Computed values

Formula & Symmetry & Case & Functional & Remark & Result & expt. \\
\hline
N2SrW & P6_3/mmc & (10-13) slab & DFT-r2SCAN & - & work function Φ 2.10 eV & - \\
BiC3Ti4 & P6_3/mmc & - & a learned potential, on slabs that it relaxed and DFT didn't & - & area-weighted surface energy of the Wulff shape (MLIP-relaxed slabs, no DFT relaxation) 1.24 J m-2; relative area of the predominant {hkl} family on the equilibrium crystal shape (ECS), from MLIP-optimized slabs without DFT reoptimization 56 %; equilibrium morphology flatness from MLFF-optimised slabs without DFT re-optimisation 2.61; elongation of the Wulff construction from slabs optimized with a machine learning interatomic potential but not with DFT 1; Wulff shape sphericity (MLIP-relaxed slabs, no DFT relaxation) 0.77 & - \\
Fe2PtSi & F-43m & - & DFT-r2SCAN & - & formation energy per atom -0.31 eV per atom & - \\
CoFe2Ru & F-43m & - & DFT-r2SCAN & - & density ρ 9.10 g/cm^3; atomisation energy per atom 5.07 eV per atom; total DOS at the Fermi energy 0.50 per eV per atom & - \\
GaAl2N3 & P61 & (11-20) surface & DFT-r2SCAN & - & valence band maximum below the vacuum level 5.80 eV & - \\
LiNi6I12Br & R-3 & - & r²SCAN+rVV10 & - & formation energy per atom -0.37 eV per atom & - \\
CsOSc2SeTe & P4mm & (001) slab & DFT-r2SCAN & - & surface energy per unit area 0.27 J m-2 & - \\
AlAsBr2I4 & P-1 & - & DFT-HSE06 & - & calculated Eg^dir 2.77 eV; calculated band gap with SOC 2.60 eV & - \\
Al2HfRu3 & P-3m1 & - & DFT-r2SCAN & - & density ρ 10.20 g/cm^3; decomposition energy (negative if stable) 23 meV atom⁻¹; atomisation energy per atom 6.16 eV per atom; total DOS at the Fermi energy 0.69 per eV per atom & - \\
Cl4Cs3Mg4NaTe4 & P-43m & - & r²SCAN+rVV10 & - & density ρ 3.38 g/cm^3; atomisation energy per atom 3.24 eV per atom & - \\
N2O6Sc7 & Cmcm & (001) slab & DFT-r2SCAN & - & surface energy per unit area 1.13 J m-2 & - \\
manganese monosilicide & Pm-3m & spin-restricted & DFT-r2SCAN & - & density ρ 6.52 g/cm^3; atomisation energy per atom 4.06 eV per atom; total DOS at the Fermi energy 0.898 per eV per atom & MnSi (FeSi type, P213): density = 5.815 g/cm³ \\
LaO4RbSi & Pnma & (210) slab & DFT-r2SCAN & - & surface energy per unit area 0.68 J m-2 & - \\
BaNb3O9RbTa2 & P4mm & (001) slab, slab: large & DFT-r2SCAN & - & adsorption energy E_ads of H at the r2SCAN level -0.39 eV; adsorption energy E_ads of S at the r2SCAN level -1.53 eV; r²SCAN adsorption energy difference ΔE_H* − ΔE_S* 1.14 eV & - \\
LiY11W12O48 & Cm & - & r²SCAN+U & the magnetic order is undecided & total magnetic moment per atom 0.14 μB per atom & - \\
K24Ir8O33 & Fmm2 & species: O2, start: crystal & r²SCANh & the crystal is unstable & decomposition energy per O2 released 0.38 eV per molecule & - \\
CoIr2 & P-3m1 & - & DFT-r2SCAN & - & V/N 13.3 Å^3/atom & - \\
NpPt3 & P6_3/mmc & (10-13) slab & DFT-PBEsol & - & surface energy per unit area 1.69 J m-2 & - \\
B12V5 & R-3m & (01-15) slab & DFT-r2SCAN & - & surface energy per unit area 2.98 J m-2 & - \\
FeGd2N3 & Immm & - & DFT-HSE06 & - & calculated E_gap 1.34 eV & - \\
O17Ra9Sn4 & I-4 & - & DFT-r2SCAN & - & V/N 17.9 Å^3/atom & - \\
Br6PaRb & R-3m & - & vdW-DF-cx & - & total magnetic moment per atom 0.00 μB per atom & - \\
CuScHf3Ge4Se12 & R3m & - & r²SCAN+D4 & - & formation energy per atom -0.98 eV per atom & - \\
Ba4LaSbSe4 & I4/m & - & r²SCAN+rVV10 & - & formation energy per atom -2.17 eV per atom & - \\
iron(III) oxide & Cmc2_1 & (110) slab & DFT-r2SCAN & - & surface energy per unit area 0.89 J m-2 & Fe2O3 (haematite, R-3c): mean surface energy = 1.357 J/m² (surface free energy in vacuo) \\
GeHf3O8 & I-42m & - & DFT-r2SCAN & - & K0 239 GPa & - \\
PdRuW & R-3m & - & DFT-PBEsol & - & K0 276 GPa & - \\
bismuth disulfide & P2_1/c & - & r²SCAN+rVV10 & - & V/N 23.6 Å^3/atom & - \\
Bi6O12Ru & P-1 & - & DFT-r2SCAN & - & total magnetic moment per atom 0.00 μB per atom & - \\
Ba2F2Hg2LiRbS2Se2 & C2/m & - & r²SCAN+rVV10 & - & K0 40 GPa & - \\
V21C20H & C2/m & - & DFT-r2SCAN & - & formation energy per atom -0.55 eV per atom & - \\
Au2C3Ti4 & P-3m1 & - & DFT-r2SCAN & - & formation energy per atom -0.82 eV per atom & - \\